First-principles data

Within HSE, rhombohedral perovskite LaAlO₃ (temperature: 600) is found to have a maximum directional lattice thermal conductivity κ_lat at T = 600 K (BTE with HSE06 force constants) of 5.65 W/(m K), a direction-averaged LTC in the isotopically pure limit at 600 K (phonon BTE at the HSE06 level) of 4.98 W/(m K), a 4ph share of the total scattering rate of heat-carrying phonons at 600 K (HSE06 phonon BTE) of 18.0 %, a Λ at κ_cum/κ_L = 0.5 (HSE06 phonon BTE, 600 K) of 1.6 nm, a lattice thermal conductivity along the a axis at 600 K from the Boltzmann transport equation with HSE06 of 4.64 W/(m K) and a lattice thermal conductivity along the b axis at 600 K from the Boltzmann transport equation with HSE06 of 4.64 W/(m K). Within HSE, zircon-type YVO₄ (temperature: 600) is found to have a maximum directional lattice thermal conductivity κ_lat at T = 600 K (BTE with HSE06 force constants) of 5.73 W/(m K), a direction-averaged LTC in the isotopically pure limit at 600 K (phonon BTE at the HSE06 level) of 4.52 W/(m K), a 4ph share of the total scattering rate of heat-carrying phonons at 600 K (HSE06 phonon BTE) of 14.0 %, a Λ at κ_cum/κ_L = 0.5 (HSE06 phonon BTE, 600 K) of 9.2 nm, a lattice thermal conductivity along the a axis at 600 K from the Boltzmann transport equation with HSE06 of 3.91 W/(m K) and a lattice thermal conductivity along the b axis at 600 K from the Boltzmann transport equation with HSE06 of 3.91 W/(m K).